Calculated properties

[r2SCAN meta-GGA] niobium (Im-3m), Ge substituting for Nb at the (112) coherent twin boundary, after a lateral shift from the ideal structure (remark: not checked against measurements; the reference site may not be converged): segregation energy at the site closest to the fault plane (negative = bound) = -0.125 eV
[HSE06 hybrid DFT] hydrogen interstitial (H_i) in amorphous In-Zn oxide with In:Zn = 1:2, Δμ = 0 relative to ½H2, E_F = CBM, sample 2 with 156 atoms (remark: a learned potential made the glass; the activation energy is too high, to judge by measurements; corrected for the glass's own relaxation): E_f + E_m (lowest formation energy, long-range migration barrier), q = +1 = -0.03 eV
[LAK on r²SCAN geometries] In-Ga-Zn oxide (amorphous, 1:3:6 metal atomic ratio), Ga atom (bonded to 4 O; 3.88 Å from the defect) at interstitial H (charge -1; as a hydroxyl; nearest metals Ga at 2.3 Å, Zn at 2.4 Å, Zn at 2.7 Å, Zn at 2.8 Å and In at 3.0 Å) (remark: such values missed their lab check; a learned potential made the glass; metals trap two of the electrons, and in HSE06 such forms are almost never as stable as charge +1): ⁷¹Ga C_Q = 24.8 MHz
[B3LYP-D4/C-PCM] aqueous cleavage of the Si-O bond of Si(OH)-O at a corner of the cage Si4O6, whose other corners bear H (a cluster model of SiO2) by water, 3 additional explicit water molecules, pure water, associative mechanism (remark: this method missed its lab check): Gibbs free energy increase at 25 °C between the two points that define the ωB97M-V barrier = 49.2 kJ mol⁻¹
[ωB97M-V//ωB97X-D3(BJ)] gas-phase dissociation BHEt⁺ → BH + C2H5⁺ (remark: not checked against measurements): D(0 K) = 4.67 eV
[LAK on r²SCAN geometries] amorphous In-Ga oxide (In:Ga = 1:1), O atom (bonded to 2 In and 2 Ga; 3.45 Å from the defect) at an O vacancy holding two H (charge +2; as one H on metal and a hydroxyl; the missing O was bonded to 1 In and 2 Ga; nearest metals Ga at 1.6 Å, In at 2.1 Å, Ga at 2.7 Å, Ga at 3.0 Å and In at 3.2 Å) (remark: such values missed their lab check; a learned potential made the glass): ¹⁷O quadrupole coupling constant (C_Q) = 2.54 MHz
[r2SCAN meta-GGA] amorphous indium-zinc oxide (1:3 In:Zn), H that isn't a hydroxyl's at an O vacancy holding two H (charge +1; with a neutral H atom or a hole on O) (remark: a learned potential made the glass; such forms are almost never the stable ones; some sites aren't minima in HSE06; some sites ionize in HSE06): average isotropic ¹H hyperfine coupling constant over 8 sites = 303 MHz, ¹H hyperfine Fermi contact term (minimum over 8 sites) = 9 MHz, highest ¹H isotropic hyperfine coupling A_iso among 8 sites = 664 MHz, 1σ(A_iso) for ¹H over 8 sites = 239 MHz
[r²SCAN+rVV10] amorphous hydrogenated silicon carbonitride (a-SiCN:H) containing 39 at.% hydrogen (Si36N22C28H54 model), reaction Si-C + H2 → Si-H + H-C of one molecule with one Si-C bond, at one 1.92 Å bond picked as typical, with the attacked Si bonded to 2 N and 2 C, and the leaving C to 4 Si at angles of 98°, 106° and 108° to the bond, in the product (remark: the glass is a bond-switching model): Bader charge on Si at the site of attack = 2.91 e, partial charge (Bader) on the leaving C = -2.04 e, partial charge (Bader) on the attacking H of the molecule = -0.68 e, net Bader charge on the transferring H = 0.03 e
[rev-vdW-DF2] adsorbed B2 on Ir(111): adsorbate net charge from Bader charge analysis = 0.39 e, work function change upon adsorption at one adsorbate per 1.03 nm² = -0.08 eV, highest adsorbate normal-mode frequency (harmonic approximation) = 879 cm-1
[r²SCAN+rVV10] amorphous Si3N4 with 4.3 NH2 and 4.3 NH per 100 Å² of surface, MoCl5 adsorbed on a full inhibitor layer of hexafluoroacetylacetone (enol) (bound by Hhfac + NH2* → C5HO2F6* + NH3; 1.7 per nm²), slab cell with a surface area of 1.16 nm² (remark: not checked against measurements; one patch of a glass that a learned potential made; the slab has a lower form): energy change on adsorption of the intact molecule (negative if bound) = -0.66 eV
[r2SCAN meta-GGA] In-Ga-Zn oxide (amorphous, 3:1:2 metal atomic ratio), Zn atom (bonded to 4 O; 3.82 Å from the defect) at interstitial H (charge -1; as a hydroxyl; nearest metals In at 2.6 Å, In at 2.6 Å, Ga at 2.7 Å, Zn at 2.8 Å and In at 3.1 Å) (remark: such values missed their lab check; a learned potential made the glass; it may ionize in a larger cell; metals trap two of the electrons, and in HSE06 such forms are almost never as stable as charge +1): ⁶⁷Zn C_Q = 21.3 MHz, asymmetry parameter η of the electric field gradient tensor = 0.51
[rev-vdW-DF2] unmodified tungsten (110), ordered monolayer of the alcohol C12H26O (R-OH → RO* + ½ H2, R = dodecyl), molecular coverage 4.04 nm⁻², 2 per periodic cell (remark: this kind of calculation missed its lab check; such changes were mostly too negative): work function change upon coating = -2.31 eV
[r2SCAN meta-GGA] amorphous indium-gallium oxide (1:2 In:Ga), O atom (neighbours Ga at 1.83 Å (which has 5 O), Ga at 1.86 Å (4 O), In at 2.37 Å (3 O); 3.74 Å from the defect) at an O vacancy holding one H (charge -1; as H on metal; the missing O was bonded to 1 In and 3 Ga; nearest metals In at 2.0 Å, Ga at 2.1 Å, Ga at 2.2 Å, Ga at 2.4 Å and Ga at 3.2 Å) (remark: not checked against measurements; a learned potential made the glass; metals trap two of the electrons, and in HSE06 such forms are almost never as stable as charge +1; without the cell's charged background, about 0.2 eV higher per unit of positive charge; with the core hole its sign may differ): initial-state contribution to the O 1s binding energy shift from the average over O atoms in the defect-free film = -0.25 eV, initial-state oxygen 1s core-electron binding energy minus that of the same atom without the defect = -0.42 eV
[rev-vdW-DF2 on r²SCAN+rVV10 geometries] one Fe atom on a free-standing octahedral (1T) HfS2 monolayer missing one S atom from its upper face (remark: the same calculation in r2SCAN+rVV10 missed its lab check): maximum binding energy over all sites, relative to the free atom (positive = bound) = 4.03 eV, energy at the penetration transition state, referenced to the free atom = -2.27 eV, relative energy of the deepest site (zero: adatom on pristine sheet) = -0.12 eV, energy relative to an adatom on the pristine sheet at the transition state for passing through = 1.63 eV
[HSE06 hybrid DFT] Si2N2O (Cmc21), vacancy of Si, charge +1, spin 1/2, about C1 symmetry, nucleus: Si with 1 O at 1.62 Å and 3 N at 1.72 to 1.73 Å, 4.3 Å from the atom with the most spin (remark: the state is in doubt): spin density integrated over the atom's Voronoi cell = 0.000 electrons
[optB88-vdW] BCl3/C54-TiSi2(001), clean surface, not dissociated, surface concentration 0.64E14 cm-2 (remark: the thin slab distorts; the surface is metastable, as it has a lower form): shortest interfacial Cl-Ti bond, adsorbate Cl to substrate Ti = 2.64 Å